half-Heusler TiNiSb by HISS -> density of states N(E) averaged over approximately E_F ± 0.2 eV 0.574 states/eV per atom, avg. Fermi velocity v_F 4.557 10⁵ m/s
Ca2Pt4ZnSn3 [P-4m2], V_{Sn}× center (5-fold site), 30-atom cell by BEEF-vdW -> density of states N(E) averaged over approximately E_F ± 0.4 eV 0.490 states/eV per atom
NiSe [P6_3/m], (0001) surface plane, 5.6 Å film by GGA-PBEsol -> density of states N(E) averaged over approximately E_F ± 0.2 eV 1.175 states/eV per atom
FeCo3 [R-3m], (11-20) surface plane, 6.2 Å film by GGA-PBEsol -> mean NN distance 2.372 Å, film thickness (nucleus to nucleus) 5.017 Å, shortest interatomic distance d_min 2.331 Å
Ti2PtAl3 [P63/mmc], (10-10) surface, 13.4 Å film by r²SCAN -> net magnetic moment μ 0.39 Bohr magnetons per atom
Zr2CoGe2 [C2/m], (010) surface, 7.9 Å film by HSE12s (remark: doubtful: it includes the strain energy of another functional's geometry) -> E_surf 2.34 J/m^2
Be2ZnTe3 [Cc], (0 1 0) surface plane, 18.3 Å film by GGA-PBEsol -> theoretical E_g (direct) 2.026 eV
MnFe2Co3Ni4 [Pmm2] by GGA-PBEsol (remark: doubtful) -> average nearest-neighbor distance around Co (CN = 12) 2.455 Å